Computed values

r²SCAN gives interstitial Co diffusion in hexagonal Ti [P6_3/mmc, No. 194] (remark: not checked against measurements; a lower path may be missing) a solution energy at the highest saddle (against bulk Co) of 1.33 eV. RPBE on r2SCAN geometries gives interstitial Ru diffusion in hexagonal TiB2 [P6/mmm, No. 191] (remark: not checked against measurements; may not be converged with the cell's size) a solution energy at the highest saddle (against bulk Ru) of 10.77 eV. optB86b-vdW on r2SCAN geometries predicts that interstitial Cu diffusion in tetragonal Ta [P4_2/mnm, No. 136] (remark: not checked against measurements) has a solution energy at the highest saddle (against bulk Cu) of 3.29 eV. PBEsol on r2SCAN geometries predicts that interstitial Cu diffusion in cubic W [Pm-3n, No. 223] (remark: not checked against measurements) has a solution energy at the highest saddle (against bulk Cu) of 6.40 eV. RPBE on r2SCAN geometries gives interstitial Li diffusion in tetragonal MoSi2 [I4/mmm, No. 139] (remark: not checked against measurements; may not be converged with the cell's size) a solution energy at the highest saddle (against bulk Li) of 5.16 eV. optB86b-vdW on r2SCAN geometries predicts that interstitial Ta diffusion in tetragonal WSi2 [I4/mmm, No. 139] (remark: not checked against measurements; may not be converged with the cell's size) has a solution energy at the highest saddle (against bulk Ta) of 9.44 eV. PBEsol on r2SCAN geometries gives interstitial Ni diffusion in hexagonal ZrB2 [P6/mmm, No. 191] (remark: not checked against measurements; may not be converged with the cell's size) a solution energy at the highest saddle (against bulk Ni) of 7.35 eV.